Simulation summary

[rVV10] Th2SeS5 (Pm), sheet, 1 layer: calculated smallest valence-to-conduction band gap at the same k-point = 1.957 eV